First-principles data

Crystal; System; Method; Remark; Result
bare TiN(100) surface; "reaction Ru(tmm)(CO)3 → Ru(tmm)(CO)2* + CO* (Ru(tmm)(CO)3 = tricarbonyl(trimethylenemethane)ruthenium) at a full inhibitor layer of hexanethiol (bound by HexSH → C6H13S* + ½ H2; 5.6 per nm²), less one molecule per cell,, surface cell area 1.78 nm², p = 10 Pa"; transition-state theory on optB88-vdW//r2SCAN+rVV10; "not checked against measurements; a higher saddle may lie on the way; from a constrained structure, not a true saddle; its electronic state is in doubt; the product can fall back, so it assumes a further step that takes 1 s; with estimated vibrations"; "log10 of the site-normalised net rate (s⁻¹) at 150 °C, parallel reactions not considered -30.9; log10 of the site-normalised net rate (s⁻¹) at 250 °C, parallel reactions not considered -27.6; log10 of the site-normalised net rate (s⁻¹) at 350 °C, parallel reactions not considered -25.3"
elementary step CH3C(CH2)N* + * → CH3C(CH)N* + H* on Ni(111); -; optB88-vdW//rev-vdW-DF2; the same calculation in rev-vdW-DF2 missed its lab check; activation energy (E_a) relative to the adsorbed reactant state 0.65 eV